Computed values

Ca2Co2AlC (Immm); PBEsol; intrinsic coherence length ξ_0 34 nm; electron–phonon coupling constant times mean square phonon energy 721 meV²; superconducting gap variation over the Fermi surface 73 %; defect-free London length λ_L 65 nm; logarithmically averaged phonon energy ħω_log 23.3 meV; depairing critical current density in the clean limit 71 MA/cm²
3R-CuRhO2; r²SCAN; ε_∞ 9.72; lowest Γ-point optical vibrational wavenumber 138 cm-1; highest zone-centre phonon wavenumber with the longitudinal-optical (LO) correction 720 cm-1; mean polar phonon frequency 492 cm-1